Calculated properties

Task: estimate the RPBE//r2SCAN+rVV10 result for the reaction SiH3(g) + H* → SiH4(g) (abstraction by a radical) at a surface Ge atom on H/Ge(110) (in-plane supercell area 1.36 nm²) (remark: r2SCAN+rVV10 missed its lab check on barriers; no saddle was found; the barrier from the intact adsorbed state is unknown).
Answer: effective energy barrier including the desorption step (largest climb from any state to any later state) 0.00 eV

Q: What does r2SCAN+rVV10 give for SiH2I2 adsorption on the bare alpha-quartz SiO2(0001) slab capped by siloxane bridges (not dissociated, surface concentration 0.70E14 cm-2) (remark: not checked against measurements)?
A: The adsorption energy E_ads (negative = exothermic) is -0.31 eV.

Q: What does r2SCAN+rVV10 give for the reaction Al-O + H2O → Al-OH + H-O of one molecule with one Al-O bond in glassy Zr2Al2O7 (at one 1.82 Å bond picked as typical, with the attacked Al bonded to 5 O, and the leaving O to 1 Al and 2 Zr at angles of 108° and 136° to the bond, in the product) (remark: a learned potential made the glass; other bonds change too; the attacked bond doesn't fully break)?
A: The q_Bader(attacked Al) is 2.52 e, the partial charge (Bader) on the leaving O is -1.40 e, the q_Bader(O of the molecule) is -1.48 e and the Bader charge q(H) of the transferred atom is 0.64 e.

Q: What does r2SCAN give for N on O's site in amorphous In-Ga-Zn oxide (In:Ga:Zn = 1:2:1) (charge -1, as a nitride ion, with N bonded to Ga at 1.95 Å, Zn at 1.95 Å, Zn at 1.96 Å, In at 2.06 Å) (remark: a learned potential made the glass)?
A: The highest harmonic LVM wavenumber of the defect in a rigid host is 684 cm⁻¹ and the AIM charge q(N) of that atom is -1.52 e.

Q: What does RPBE + dilute-defect thermodynamics give for W on Al's site paired with interstitial Al in Al5W (P6322) (lowest such form found) (remark: not checked against measurements)?
A: The effective formation energy at 300 °C in the stoichiometric crystal is 5.70 eV, the E_f^eff (300 °C, 0.2 at.% excess Al) is 6.78 eV and the E_f^eff (300 °C, 0.2 at.% excess W) is 4.32 eV.

Q: What does DD-PBE0 on HSE06 geometries give for a C–Ge defect pair (C_i–Ge_Si) in diamond cubic Si (charge -1, spin 1/2, about Cs symmetry, nucleus: Si with 1 C at 1.80 Å and 3 Si at 2.32 to 2.44 Å, 2.72 Å from the atom with the most spin) (remark: the isotropic part lacks core polarization)?
A: The Si-29 contact hyperfine constant is -46.2 MHz and the axial spin-dipolar term b of the ²⁹Si A-tensor (A∥ = a_iso + 2b) is -0.60 MHz.

Q: What does HSE06 give for Al-site La in alpha-Al2O3 (neutral, La relaxed off-center)?
A: The d(La–O) for the 3 closest O neighboring La or its starting site is 2.13 Å, the La–O stretching force constant for the 3 nearest O atoms among the neighbors of La and of its initial site is 15.5 eV/Å², the lanthanum–oxygen separation for the 4th to 6th nearest O atoms in the combined coordination environment of La and its original site is 2.47 Å and the La–O stretching force constant for the 4th to 6th nearest O among the neighbors of La and of its initial site is 2.7 eV/Å².

Task: estimate the rev-vdW-DF2 on r2SCAN+rVV10 geometries result for one Kr atom in hydrogen-containing amorphous carbon (36 at.% H, cell formula C96H54) (at the minimum-energy site of one simulation cell, centre 2.65 Å from the closest atom of the guest-free glass, closest contact Kr···H = 2.71 Å) (remark: not checked against measurements; the glass is a bond-switching model).
Answer: solution energy (relative to the free gas, negative if bound) -0.26 eV

Task: estimate the harmonic transition-state theory on r2SCAN+rVV10//rev-vdW-DF2 result for the surface reaction HCl(ads) → Cl(ads) + H(ads) on Hf/N-terminated HfN(100) (remark: the same calculation in rev-vdW-DF2 missed its lab check on barriers; the program warned about an electronic state; probably too high; no saddle, as the path falls straight to the products; a reactant or product has no intact minimum).
Answer: lg(k_rev/s⁻¹) at 300 °C, site-normalised, unit coverages -11.3

Task: estimate the HSE06 result for oxygen vacancy (V_O) close to the interface between amorphous Al2O3 and amorphous InGaZn4O7 (3.7 Å from interface 1 in a-InGaZn4O7, coordinated by 1 In and 3 Zn) (remark: one site in one model).
Answer: spin-only total magnetic moment of the supercell, charge state +1 1 μ_B, smallest Zn-In spacing across the vacancy for defect charge +1 3.09 Å and largest Hirshfeld-projected spin on any one atom, an In atom, charge state +1 0.39 μ_B

Q: What does r2SCAN with semicore states give for a Ga atom (bonded to 4 O at 1.83 to 1.93 Å) in amorphous In-Ga-Zn oxide (In:Ga:Zn = 2:3:1) (defect-free, quenched sample 2) (remark: such values missed their lab check; a learned potential made the glass)?
A: The C_Q(⁷¹Ga) is -26.6 MHz.

Q: What does PW6B95-D3(BJ)//ωB97X-D3(BJ) give for the gas-phase abstraction Cu(iPr-amd) + CH3 → Cu(CH3CH(CH2)NC(CH3)NCH(CH3)CH3) + CH4 (iPr-amd: N,N'-diisopropylacetamidinate) (remark: the same calculation in ωB97M-V missed its lab check on transition metals' reaction enthalpies)?
A: The ΔH_rxn at 298 K is -54.4 kJ mol⁻¹.